Calculated properties

crystal	symmetry	case	method	remark	result
clean (111) facet of Cu	-	reaction Ru(EtCp)2 → C14H17Ru* + H* (by C-H scission; Ru(EtCp)2 = bis(ethylcyclopentadienyl)ruthenium) at a full inhibitor layer of HCOOH (bound by HCOOH → CHO2* + ½ H2; 6.7 per nm²), supercell area of 1.48 nm²	rev-vdW-DF2//r²SCAN+rVV10	not checked against measurements; the inhibitors move aside, over an unknown barrier	adsorbed-product state energy with respect to the isolated reactants 1.01 eV
hafnium zirconate	Pc, no. 7	missing O atom paired with an Al-on-Hf substitution, ordered alloy, lowest-energy configuration for each charge state	HSE06	its two charges lie on unlike sites or axes; not checked against measurements	charge-state transition level (0/+) referenced to the VBM 4.14 eV; pressure coefficient of ε(+1/0) − EV -43 meV/GPa; pressure derivative of the (+1/0) level depth below the conduction-band minimum 54 meV/GPa
RhCl(PF₃)* → RhCl* + PF₃* on CO-precovered Rh(111) (4.0 CO/nm²)	-	A = 1.01 nm²	r²SCAN+rVV10//rev-vdW-DF2	this method puts whole depositions too far uphill; the slab's lower magnetic state isn't used	reaction energy with each species adsorbed separately -0.07 eV
clean amorphous InGaZnO₄ surface	-	C atom (bonded to 2 H, C and In, and to Zn of the surface) of intact adsorbed InEt3, at a coverage of 0.86/nm²	r²SCAN+rVV10	one small patch, and a learned potential made the glass; at best metastable, as a reacted form is lower	C-H bond distance 1.10 Å; bond length d(C-C) 1.52 Å; C-In bond distance 2.31 Å; adsorbate–surface C–Zn bond length 2.28 Å; z − z(top heavy atom of the adsorbate-free surface) 0.6 Å
reaction in which gaseous MoF₆ and Al(N(CH₃)₂)3 swap ligands to produce gaseous Mo(N(CH₃)₂)F₅ and Al(N(CH₃)₂)2F	-	-	r²SCAN-D4//ωB97X-D3(BJ)	not checked against measurements	reaction enthalpy ΔHr (298 K) -112.5 kJ mol⁻¹
monoclinic ZrO₂(-111) hydroxylated to 4.5 bridged OH groups/nm²	-	Zr atom (in C9H17N2O3Zr; bonded to 2 N and 3 C, and to 2 O of the surface) of the adsorbed product of the step O-Zr(C5H5)(NMe2)2* + O3 → O-Zr(NMe2)2(C5H5O3)* (earlier: ZrCp(NMe2)3 binds at O-H and loses NMe2 as HNMe2), at a coverage of 0.75/nm²	HSE06 ΔSCF on r²SCAN+rVV10 geometries	not checked against measurements; the product may have lower forms; less sure for a transition metal in a compound	core-level Zr 3d5/2 binding-energy shift (relative to Zr bonded to 3 N and 5 C in gaseous ZrCp(NMe2)3) -0.10 eV
amorphous Al2O3 with 7.2 OH per nm²	-	C atom (bonded to 3 H and In; one of 3 alike) of intact adsorbed InMe3, coverage 0.90 per nm²	HSE06 ΔSCF on r²SCAN+rVV10 geometries	its lab check passed, but had no case like this; one small patch, and a learned potential made the glass; the surface is metastable, as it has a lower form; at best metastable, as a reacted form is lower; a bond of the surface opens	EB(C 1s) (adsorbate-free surface E_vac = 0, calibrated to one experimental line) 287.94 eV
the aqueous cleavage of the Ge-H bond of Ge(GeH3)2(OH)-H (a cluster model of germanium) by F⁻	-	3 further explicit waters, etchant at 1 mol/L, an alternative to the lowest path found, associative path	PBE0-D3(BJ)/SMD//B3LYP-D4	this method missed its lab check; rough, as a constrained structure stands in for a saddle; ωB97M-V's barriers for Ge and SiGe are far above those from measured etch rates	ΔG‡(25 °C, largest rise from reactants or any earlier minimum) 143.2 kJ mol⁻¹
H₃PO₄-aided aqueous reaction of water with the SiO₂ model cluster Si(OH)₃-OSi(OH)F₂ that breaks the Si–O bond	-	with 3 extra explicit water molecules and 1 M etchant, via an associative route	ωB97M-V/C-PCM//B3LYP-D4	this method missed its lab check	ΔG‡(25 °C, largest rise from reactants or any earlier minimum) 80.7 kJ mol⁻¹; log10 of the reaction rate per bond in 1/s from the Eyring equation at 25 °C with 1 M etchant -1.3
amorphous InGaZnO_x (In/Ga/Zn molar ratio 5/1/3)	-	In atom (bonded to 5 O at 2.09 to 2.18 Å), defect-free, melt-quenched sample 3	r²SCAN with semicore states	such values missed their lab check, which had only other elements; a learned potential made the glass	quadrupole coupling constant C_Q of ¹¹⁵In 284 MHz
beta-gallium sesquioxide	-	missing Ga atom paired with a Ge-on-Ga substitution, charge 0, spin 1, on the Ga site with 4 O at a mean 1.84 Å and the Ga site with 4 O at a mean 1.84 Å, about C2h symmetry, nucleus: O with 4 Ga at 1.88 to 2.10 Å, 2.74 Å from the atom with the most spin, mean of 4 alike	r²SCAN on HSE06 geometries	in a test radical the isotropic part was over 25% off the all-electron value	isotropic hyperfine interaction with the oxygen-17 nucleus -2.67 MHz; oxygen-17 anisotropic hyperfine constant b, defined by A∥ = a + 2b -2.94 MHz
wurtzite AlN with Sc on 50% of the cation sites, with the dopants filling adjacent basal planes in turn	-	stress-free, Al24Sc24N48 cell, uniform polarization reversal through the layered hexagonal structure	r²SCAN+rVV10	not checked against measurements	ferroelectric switching barrier 35.7 meV per formula unit; energy difference between the reversed and initial states at fixed dopant positions 0.0 meV per formula unit
the aqueous cleavage of the Si-N bond of Si(NH2)2F-NH2 (a cluster model of silicon nitride) by HF with H3O⁺	-	3 further explicit waters, etchant at 1 mol/L, its parts already together, associative path	ωB97M-V/SMD//B3LYP-D4	this method missed its lab check	Gibbs free energy of the reactant complex relative to the separated reactants at 25 °C -18.6 kJ mol⁻¹; ΔG_TS1 vs. isolated reactants (Si–F bond making plus 3 H transfers, T = 25 °C) -10.3 kJ mol⁻¹; ΔG(INT1, adduct) at 25 °C relative to separated reactants -111.6 kJ mol⁻¹; relative Gibbs energy of the adduct INT2 (25 °C, separated reactants as zero) -110.4 kJ mol⁻¹; relative free energy of TS2 at 25 °C (Si-O bond formation, separated reactants taken as zero) -84.2 kJ mol⁻¹; Gibbs free energy of the third intermediate (adduct) relative to the separated reactants at 25 °C -113.7 kJ mol⁻¹
surface step MoO₂Br₂* + H* ⟶ MoO₂Br* + HBr* on Mo₃Si(110) terminated by Si	-	-	harmonic transition-state theory on r²SCAN+rVV10//rev-vdW-DF2	the same calculation in rev-vdW-DF2 missed its lab check on barriers; only an estimate, as no saddle converged	common logarithm of the rate constant of the forward reaction in s⁻¹ per site, at 200 °C and unit coverages -3.0; common logarithm of the rate constant of the forward reaction in s⁻¹ per site, at 300 °C and unit coverages 0.2; common logarithm of the rate constant of the forward reaction in s⁻¹ per site, at 400 °C and unit coverages 2.5; log10 of the reverse rate constant in s⁻¹ at 300 °C, per site at unit coverages 8.4
the gas-phase dissociation CCl3Br → CCl2Br + Cl	-	-	CCSD(T)//ωB97X-D3(BJ)	not checked against measurements	bond cleavage energy at 0 K 2.90 eV
solid Pd(C8H8F6NO2)2 (C8H8F6NO2 has SMILES COCCN=C(C=C([O-])C(F)(F)F)C(F)(F)F)	-	molecular crystal, space group P-1, 2 formula units per primitive cell, an ordered model of a disordered crystal	PBE0-D4//rev-vdW-DF2	the same calculation in rev-vdW-DF2 missed its lab check on differences between like compounds	static energy of sublimation ΔE_sub, phonons and molecular vibrations excluded 117.4 kJ mol⁻¹; ΔH_subl at 298 K (est., static energy less 2RT) 112.5 kJ mol⁻¹; ΔE_disp (D4 part of the static sublimation energy) 138.0 kJ mol⁻¹